DFT results

compound; system; functional; remark; relative change in optical effective mass due to spin-orbit coupling for the undoped host with rigid bands at the same electron density [%]
hexagonal wurtzite-phase CdS, space group P6₃mc (No. 186), with Br on 6.25% of the S sites (1.2×10^21 cm^-3); periodic dopants (q = 0), undoped r2SCAN+rVV10 cell; DFT-r2SCAN; the same calculation in HSE06 missed its lab check; 0.0
F-43m GaSb host with sulfur incorporated at 1.56% of the antimony lattice positions (2.7×10²⁰ cm⁻³); periodic dopants (q = 0), undoped r2SCAN+rVV10 cell; DFT-r2SCAN; the same calculation in HSE06 missed its lab check; 1